DFT results

Task: estimate the DD-PBE0 on HSE06 geometries result for the carbon–hydrogen complex (C_B–Hᵢ) in hexagonal boron nitride (at the measured lattice, charge +1, spin 1/2, about C3v symmetry, nucleus: N with 3 B at 1.43 to 1.46 Å, 3.23 Å from the atom with the most spin, mean of 3 alike) (remark: this charge is never the stable one).
Answer: isotropic part of the nitrogen-14 hyperfine tensor 1.38 MHz, ¹⁴N anisotropic hyperfine constant b (A∥ = a + 2b) 1.70 MHz, ¹⁴N quadrupole coupling constant e²qQ/h -0.08 MHz and Voronoi atomic spin population ρ 0.033 electrons

Q: What does DD-PBE0 on HSE06 geometries give for the rhodium interstitial (Rhᵢ) in gallium mononitride (charge +1, spin 1, about C3v symmetry, nucleus: N with 4 Ga at 1.94 to 2.05 Å and 1 Rh at 2.42 Å, 2.42 Å from the atom with the most spin, mean of 3 alike)?
A: The isotropic part of the nitrogen-14 hyperfine tensor is 18.9 MHz, the ¹⁴N anisotropic hyperfine constant b (A∥ = a + 2b) is 2.41 MHz, the ¹⁴N quadrupole coupling constant e²qQ/h is -0.58 MHz and the Voronoi atomic spin population ρ is 0.093 electrons.

Task: estimate the PBEsol on HSE06 geometries result for Be on Al's site next to Li on Al's site in wurtzite AlN in P63mc (charge -1, spin 1, about C1 symmetry, nucleus: N with 1 Be at 1.78 Å, 2 Al at 1.89 to 1.91 Å and 1 Li at 2.18 Å, with the most spin).
Answer: isotropic part of the nitrogen-14 hyperfine tensor 7.56 MHz, ¹⁴N anisotropic hyperfine constant b (A∥ = a + 2b) 14.6 MHz, ¹⁴N quadrupole coupling constant e²qQ/h 4.54 MHz and Voronoi atomic spin population ρ 0.649 electrons